Computed values

cubic CuBC4N4 (P-43m), substitutional vanadium on the copper site, 1 in 4 | BLYP+U | total magnetic moment per cell: 4 Bohr magnetons | max. atomic spin moment m_s: 2.610 Bohr magnetons